MgFe2AlN4 (space group I-4) / r2SCAN / volume per atom 11.1 Å³ per atom
ZnSiSb2 (space group I-42d) / r2SCAN / volume per atom 27.4 Å³ per atom
Ni3Si2 (space group Pmmn) / r2SCAN / volume per atom 11.4 Å³ per atom
Cs5SnP3 (cesium tin phosphide) (space group C2/m) / r2SCAN / volume per atom 42.5 Å³ per atom